{"compound": "Ti3InN(110) [Pm-3m] on RuAl2(001) [Fddd]", "method": "r2SCAN+rVV10", "shortest distance across [Å]": 2.36, "interface dipole [eV]": -1.05}
{"compound": "lead deposited on H-terminated diamond(110)", "method": "DFT-r2SCAN", "interface energy [J/m²]": -0.53}